## ZrSnS₄ [C2/m], nanosheet, 2 monolayers
r²SCAN+D3(BJ) results
hole mass (harmonic mean over directions): 0.383 m_e

## Al₈AsP₃Sb₄ [C2]
rSCAN results
hole mass (harmonic mean over directions): 0.309 m_e

## BiSb₃Te₆ [Pm]
GLLB-SC results
hole mass (harmonic mean over directions): 0.188 m_e

## Ba₃SrMg₂Si₄O₁₄ [Cm]
LMBJ results
remark: doubtful
hole mass (harmonic mean over directions): 4.808 m_e

## SnGe₅Se₁₂ [C2]
r²SCAN results
remark: doubtful
hole mass (harmonic mean over directions): 2.216 m_e

## Hf₂Pt₂InSb [I4̄2d]
vdW-DF-cx results
hole mass (harmonic mean over directions): 0.498 m_e

## FrK₂H₃ [P3̄m1]
PBEsol results
hole mass (harmonic mean over directions): 0.699 m_e
shear modulus (Hill average): 9.49 GPa
Young's modulus (Hill average): 22.84 GPa
elastic constant C11: 24.44 GPa
elastic constant C12: 6.79 GPa

## LaTl₅S₄ [C2/m]
r²SCAN results
hole mass (harmonic mean over directions): 0.481 m_e

## MgCd₂ZnTe₄ [Cm]
r²SCAN results
hole mass (harmonic mean over directions): 0.335 m_e

## YHBrI [P3̄m1]
HISS+SOC results
remark: doubtful: differences from other cells or methods may come from unequal k-meshes, smearings or other settings
hole mass (harmonic mean over directions): 1.092 m_e

## Ra₄Mg₄SbP₃H₄ [P3m1]
PBEsol results
hole mass (harmonic mean over directions): 0.652 m_e
energy of mixing from RaMgPH and RaMgSbH in the P3m1 structure: 7.520 meV/atom

## Cd₂SiGeO₆ [R3]
SCAN results
hole mass (harmonic mean over directions): 2.235 m_e

## Cu2Bi2O2SSe [P4mm]
SOGGA results
hole mass (harmonic mean over directions): 0.562 m_e

## Cu₂Al₂Se₂TeS [P1]
MS2 results
hole mass (harmonic mean over directions): 0.471 m_e

## Ba₃SrO₄ [Cmmm]
LDA results
hole mass (harmonic mean over directions): 0.892 m_e

## Zn₄SnSi₃P₈ [C2]
HSE06 results
hole mass (harmonic mean over directions): 0.337 m_e
energy of mixing from ZnSnP2 and ZnSiP2 in the I-42d structure: 13.88 meV/atom

## Tl2SeBr6 [I4/m]
PBEsol results
remark: doubtful
hole mass (harmonic mean over directions): 1.085 m_e

## MgSnGe₂O₆ [R3]
LDA results
hole mass (harmonic mean over directions): 0.625 m_e

## Li₃PS₂O₂ [Fmm2]
TASK results
remark: doubtful
hole mass (harmonic mean over directions): 1.342 m_e

## CsRb4I5 [R-3m]
r²SCAN results
hole mass (harmonic mean over directions): 1.277 m_e

## InGa2TeSSe [Cm]
r²SCAN-L results
hole mass (harmonic mean over directions): 0.708 m_e

## Lu₂CCl₂ [R3̄m], nanosheet, 2 monolayers
PBEsol+D3(BJ) results
hole mass (harmonic mean over directions): 0.683 m_e

## H₄AlInCl₁₀ [P1]
r²SCAN+D3(BJ) results
remark: doubtful
hole mass (harmonic mean over directions): 2.462 m_e

## SnZrBr6 [C2/m]
HISS+SOC results
remark: doubtful
hole mass (harmonic mean over directions): 0.423 m_e

## MgZnSe2 [Pna21]
GAM results
hole mass (harmonic mean over directions): 0.437 m_e

## MgCd₃Zn₂Te₅Se [Cm]
r²SCAN results
hole mass (harmonic mean over directions): 0.304 m_e
energy of mixing from MgCd3Zn2Se6 and MgCd3Zn2Te6 in the Cm structure: 23.58 meV/atom

## Y₄HfZr₂O₁₂ [P1̄]
r²SCAN+rVV10 results
remark: doubtful
hole mass (harmonic mean over directions): 2.029 m_e

## Zr2SOH2Br2 [Pm]
rev-vdW-DF2 results
hole mass (harmonic mean over directions): 0.997 m_e
energy of mixing from ZrSHBr and ZrOHBr in the R3m structure: 10.40 meV/atom

## InGaTe₅ [Cmc2₁]
rev-vdW-DF2 results
remark: doubtful
hole mass (harmonic mean over directions): 0.498 m_e

## Pt₂S₃Se [C2/m], nanosheet, 2 monolayers
OFR2 results
hole mass (harmonic mean over directions): 0.995 m_e

## MoPt₂Se₂S₃Te [P1]
r²SCAN+rVV10 results
remark: doubtful
hole mass (harmonic mean over directions): 0.826 m_e

## GeC (germanium carbide) [P2/m]
PBEsol results
remark: doubtful: it relaxed to a cell whose proportions differ from the given one's by over 8%
hole mass (harmonic mean over directions): 0.071 m_e